According to PBEsol+D3(BJ), ordered Zn$_{0.25}$Cd$_{0.75}$S (Cm, no. 8) (46% unlike-species pairs, P1 ordering) (remark: doubtful: it includes the strain energy of another functional's geometry) has an energy of formation of -0.70 eV/atom. At the DFT (PBEsol) level, lead(II) oxide (P6$_{3}$/mmc, no. 194) shows an energy of formation of -0.95 eV/atom. In experiments on PbO (β (yellow)), the formation enthalpy is -51.94 kcal/mol (298 K). At the MACE-MPA-0 (machine-learned potential) level, InGaLa$_{2}$O$_{6}$ (R-3, no. 148) shows a lowest optical phonon at the zone centre (negative if imaginary) of 48.50 cm⁻¹. According to PET-OMat-S (machine-learned potential), Ni$_{8}$CoFe$_{2}$Mn (P4/mmm, no. 123) has a bulk modulus of 161 GPa.